First-principles data

brookite titanium dioxide (space group No. 61), (010) surface plane, d_slab = 4.6 Å; PBEsol; ionisation energy 8.1 eV; vs measured: TiO2 (anatase, I41/amd): ionisation energy = 7.3 eV (valence band maximum relative to vacuum)
barium hexafluorogermanate (space group No. 166); PBE; calculated minimum direct band gap 5.543 eV
InB2AlP4 (space group No. 38); PBEsol; directionally averaged hole effective mass (harmonic mean) 0.262 m_e; shear modulus (VRH average) 63.52 GPa; polycrystalline Young's modulus (Hill) 159.3 GPa; highest phonon frequency at q = 0 for the cell used in the calculation 657.2 cm⁻¹; polycrystalline Poisson's ratio ν (Hill average) 0.254; empirically estimated Vickers hardness 9.592 GPa
MgZn2O3 (space group Pmm2), neutral O vacancy (site 2 of 4), 24-atom cell, from the pure elements; PBE (remark: doubtful: it includes the strain energy of another functional's geometry); E_f 3.8 eV
ScGaN2 (space group P3m1), neutral Sc vacancy, 36-atom cell; PBEsol; mean outward NN displacement Δr around the defect 0.057 Å; maximum displacement of a host atom from its unrelaxed position 0.252 Å
TiHfSi4 (space group No. 12), (001) surface plane, d_slab = 6.4 Å; r2SCAN; work function 4.8 eV
MoLiC2 (space group No. 166), (11-20) surface plane, d_slab = 6.1 Å; r2SCAN; density of states within about 0.2 eV of the Fermi energy 0.191 states/eV per atom
Si3GeSn2 (space group No. 44); r2SCAN (remark: doubtful: it includes the strain energy of another functional's geometry); E_form 0.1 eV/atom
rhombohedral germanium telluride; HSE06@PBE; calculated minimum direct band gap 0.701 eV
Sn6GeSi5 (space group No. 1); PBEsol; calculated E_LUMO − E_HOMO 0.000 eV
Bi4S3Te3 (space group No. 2), neutral sulfur on the tellurium site (3-fold site), 30-atom supercell; PBE+D3(BJ); mean outward NN displacement Δr around the defect -0.075 Å; maximum displacement of a host atom from its unrelaxed position 0.136 Å
Pb4SSe2Te (space group No. 12); MACE-MPA-0 (machine-learned potential); bulk modulus B0 42 GPa